Simulation summary

## reaction Rh(acac)3(g) + 7/2 CH3CH(CH3)OH(g) → Rh(s) + Hacac(g) + 7/2 CH3C(CH3)O(g) + 4 CH3CHO(g) + C2H4(g), Hacac: acetylacetone (enol), acac: acetylacetonate
rev-vdW-DF2 results
remark: this method missed its lab check, putting depositions too far uphill
electronic reaction energy: 3.70 eV
reaction free energy with each gas at 1 bar (200 °C): -1.49 eV
reaction free energy with each gas at 1 bar (300 °C): -2.43 eV
reaction free energy with each gas at 1 bar (400 °C): -3.37 eV